DFT results

WC predicts that Zn substituting for Co (site 9 of 11) in Co11Pd3 [P3m1] (9.09% Zn) has a density of electronic states g(E) within roughly 0.4 eV on either side of the Fermi level of 0.893 states/eV per atom, a near-E_F spin polarization of -54.19 %, a total magnetic moment per cell of 17.13 μ_B and a maximum atom-resolved spin moment of 1.737 μ_B. r2SCAN meta-GGA predicts that a titanium substitutional on scandium (site 1 of 3) in Sc3Zr [C2/m, monoclinic] (1 out of 24) has a density of electronic states g(E) within roughly 0.4 eV on either side of the Fermi level of 1.469 states/eV per atom. DFT-LDA gives Mn3FeSi4 [R3, rhombohedral] a density of electronic states g(E) within roughly 0.4 eV on either side of the Fermi level of 0.957 states/eV per atom, a near-E_F spin polarization of -8.84 % and a maximum atom-resolved spin moment of 0.439 μ_B. HISS gives a lead substitutional on bismuth in La4BiAsSe2 [P2/m, monoclinic] (16.7% Pb substitution) a density of electronic states g(E) within roughly 0.4 eV on either side of the Fermi level of 0.313 states/eV per atom. MS-B86bl gives a chlorine substitutional on selenium in TaMo3S6Se2 [P-6m2, hexagonal] (1 out of 8) a density of electronic states g(E) within roughly 0.4 eV on either side of the Fermi level of 0.155 states/eV per atom. HSE06 hybrid DFT predicts that a neutral missing scandium atom (14-fold site) in Sc5Sn2Sb [I4/mcm, tetragonal] (32-atom simulation cell) (remark: doubtful: the average over energy may be far from the value at the Fermi level itself, and can even change the other way) has a density of electronic states g(E) within roughly 0.4 eV on either side of the Fermi level of 0.726 states/eV per atom. vdW-DF-C09 gives a neutral interstitial hydrogen atom in Sc2HfS4 [Cmmm, orthorhombic] (28-atom simulation cell) a density of electronic states g(E) within roughly 0.4 eV on either side of the Fermi level of 0.392 states/eV per atom. vdW-DF predicts that Ag8Sn3 [C2/m] has a density of electronic states g(E) within roughly 0.4 eV on either side of the Fermi level of 0.304 states/eV per atom. optB88-vdW predicts that a sodium substitutional on zirconium in WC-type zirconium monotelluride (6.25% Na substitution) has a density of electronic states g(E) within roughly 0.4 eV on either side of the Fermi level of 0.516 states/eV per atom. HSE06 hybrid DFT predicts that a neutral Al-on-Ti antisite (site 3 of 5) in Ti5NbAl2C4 [P3m1] (48-atom cell) has a density of electronic states g(E) within roughly 0.4 eV on either side of the Fermi level of 0.232 states/eV per atom. MS1 predicts that a zirconium substitutional on titanium in TiAuAl2 [P4/mmm, tetragonal] (25% Zr substitution) has a density of electronic states g(E) within roughly 0.4 eV on either side of the Fermi level of 0.441 states/eV per atom. HSEsol predicts that a neutral platinum interstitial in Sr3Pt4Zn4 [I-42m, tetragonal] (33-atom simulation cell) has a density of electronic states g(E) within roughly 0.4 eV on either side of the Fermi level of 0.282 states/eV per atom.